{"compound": "COH(a) → OH(a) + C(a), CoSi(100), Co/Si termination", "method": "harmonic transition-state theory on RPBE//rev-vdW-DF2", "remark": "the surface itself rearranges", "log10 of the reverse rate coefficient in s⁻¹ per surface site at 300 °C, for unit coverages of the reacting species": 1.2}
{"compound": "pair of neutral Ti and Te atoms in vacuum", "system": "positive sign corresponds to δ+ on Te, lowest electronic state obtained", "method": "scalar-relativistic r2SCAN", "μ at 0.6 Å separation [D]": -4.34, "μ at 0.7 Å separation [D]": -3.19, "μ at 0.8 Å separation [D]": -3.27, "μ at 0.9 Å separation [D]": -4.05, "μ at 1 Å separation [D]": -3.99, "μ at 1.1 Å separation [D]": -0.77}
{"compound": "gas-phase reaction TaH5 → TaH4 + H", "method": "CCSD(T)//PBE0-D3(BJ)", "remark": "not checked against measurements; the program warned about an electronic state", "bond dissociation enthalpy, ΔH_298 [kJ/mol]": 263.8}
{"compound": "low-density amorphous InGaZnO₄ (4.75 g/cm³)", "system": "In atom (bonded to 6 O at 2.06 to 2.56 Å), sample 1, generated by quenching, no defect introduced", "method": "LAK on r2SCAN geometries", "remark": "such values missed their lab check, which had only other elements; a learned potential made the glass", "¹¹⁵In C_Q [MHz]": 355}
{"compound": "gaseous AlMe2(OAc)⁻", "system": "doublet, anion of: (acetato)dimethylaluminium", "method": "ωB97X-D3(BJ)", "remark": "the ion is at best metastable", "Hirshfeld atomic charge of Al [e]": 0.50, "Hirshfeld partial charge on each Me ligand [e]": -0.31, "Hirshfeld charge on the acetato ligand [e]": -0.88, "net Hirshfeld spin population at the Al site": 0.04, "Hirshfeld fragment spin population per methyl ligand": 0, "Hirshfeld spin population on the acetato ligand": 0.95}
{"compound": "reaction in water in which HO₂⁻ oxidizes the Ge–Si bond of Ge(OSiH₃)₂(SiH₃)-SiH₃ (a molecular model of SiGe underneath its native oxide)", "system": "3 extra explicit H2O, [etchant] = 1 M, multistep oxidation pathway", "method": "ωB97M-V/SMD//B3LYP-D4", "remark": "this method missed its lab check; no saddle was found, so a constrained structure stands in for it", "ΔG of TS2 vs. separated reactants (Ge–Si cleavage, 25 °C) [kJ/mol]": -14.8}
{"compound": "the gas-phase dissociative ionization e⁻ + Ta(NtBu)(NEtMe)3 → Ta(NtBu)(NEtMe)2 + NEtMe⁺ (rearranged) + 2 e⁻", "method": "r2SCAN-D4//ωB97X-D3(BJ)", "remark": "not checked against measurements", "minimum energy thermochemically required for the reaction at 0 K [eV]": 9.11}
{"compound": "gaseous Rh(NH2)", "system": "name: amidorhodium", "method": "ωB97M-V//ωB97X-D3(BJ)", "remark": "not checked against measurements", "vertical ionization energy [eV]": 7.51, "adiabatic IP [eV]": 7.52}